Compound; System; Theory; Remark; Result
gaseous CoCp(C2Me2)⁺; quartet, cation of: (2-butyne)(cyclopentadienyl)cobalt; ωB97X-D3(BJ); -; "minimum Co–C distance between central atom and ligand 2.118 Å; largest Co–C separation between centre and ligand 2.251 Å; C2Me2-Co-Cp angle 148 degrees"
tetragonal (P42/nmc) ZrO2:Ga with Ga at a cation-site fraction of 12.5% and compensating V_O at an O-site fraction of 3.12%; polar-phase (001) in-plane lattice, ε∥ = -2%, this phase in its lowest-energy epitaxial orientation, single quasirandom Zr28Ga4O62 supercell; DFT (LDA); "the same calculation in r2SCAN+rVV10 missed its lab check; the tetragonal cell is distorted, and is tetragonal only on average"; excess energy over the monoclinic thin film -27.4 meV per formula unit